Calculated properties

## 3C-SiC (space group F-43m), Fe on Si's site, 3C polytype, charge -1, spin 5/2, about Td symmetry, nucleus: C with 3 Si at 1.85 Å and 1 Fe at 2.00 Å, 2.0 Å from the atom with the most spin, mean of 4 alike
r²SCAN on HSE06 geometries results
remark: in a test radical the isotropic part was over 25% off the all-electron value
isotropic ¹³C hyperfine coupling a: 4.93 MHz
axial ¹³C hyperfine coupling b (A∥ = a + 2b): 3.03 MHz

## amorphous HfO2 on amorphous InGaZnO4, O atom (bonded to 3 Hf at 2.00 to 2.21 Å; 1.8 Å from the defect's centre; 1.8 Å into the amorphous HfO2 from the interface) at an O vacancy (charge +2; 1.8 Å into the amorphous HfO2 from the interface) in a stack
r²SCAN ΔSCF on HSE06 geometries results
remark: atoms' shifts narrowly missed their lab check; one small model of the interface
core-level O 1s binding-energy shift (relative to the same atom without the defect): 1.01 eV

## amorphous In-Ga-Zn-O (In:Ga:Zn = 4:1:1), O atom (of a hydroxyl; neighbours In at 2.16 Å (which has 6 O), In at 2.23 Å (5 O), In at 2.51 Å (6 O); H at 0.988 Å; 0.99 Å from the defect) at interstitial H (charge +1; as a hydroxyl; nearest metals Ga at 2.6 Å, In at 2.6 Å, In at 2.8 Å, In at 3.0 Å and In at 3.3 Å), 1 eV broadening, energy scale calibrated to ZnO's measured peak
r²SCAN with a full core hole results
remark: not checked against measurements; a learned potential made the glass; the structure isn't a minimum in HSE06; includes a lasting rearrangement of the glass
peak cross-section of the O K-edge absorption (1st of 2 peaks): 0.80 Mb
peak cross-section of the O K-edge absorption (2nd of 2 peaks): 1.39 Mb

## amorphous gallium-zinc oxide (5:1 Ga:Zn), O atom (bonded to 3 Ga and 1 Zn; to 2 Ga and 1 Zn without the defect; 2.51 Å from the defect) at an O vacancy (charge +2; the missing O was bonded to 3 Ga; nearest metals Ga at 1.9 Å, Ga at 2.8 Å, Ga at 2.9 Å, Ga at 3.1 Å and Ga at 3.6 Å)
DFT (r2SCAN) results
remark: not checked against measurements; a learned potential made the glass; includes a lasting rearrangement of the glass; without the cell's charged background, about 0.2 eV higher per unit of positive charge; with the core hole its sign may differ
initial-state O 1s binding-energy shift (relative to its element's mean in the defect-free film): 0.67 eV
initial-state O 1s binding-energy shift (relative to the same atom without the defect): 1.04 eV